compound; symmetry; method; remark; net magnetic moment μ [μB/atom]
C2FeTb; No. 38; r²SCAN; 4f moments left out; 0.00
CuLu2NaO4; No. 164; r²SCAN; -; 0.00
InSc2Zr; No. 123; r²SCAN; -; 0.59
HMgMn2; No. 119; r²SCAN; -; 1.85
NaNbBr3Cl5; P1; r2SCAN+rVV10; -; 0.00
AlF6Ni; No. 148; r2SCAN+U; -; 0.00
InNb2CS2; P-3m1; optB86b-vdW; -; 0.00
Cu3LiTe2; No. 122; r²SCAN; -; 0.00